Calculated properties

ZrO2 in the tetragonal P42/nmc phase with 6.25% tellurium substitution on the cation sublattice (fully relaxed, single Zr30Te2O64 SQS) was studied in HSE06 on r²SCAN+rVV10 geometries (remark: not checked against measurements), where its highest occupied state relative to that of the ferroelectric Pca2_1 phase (anion alignment) equals -0.11 eV and its ΔEC relative to the polar Pca21 phase (aligned at the anions) equals 0.06 eV.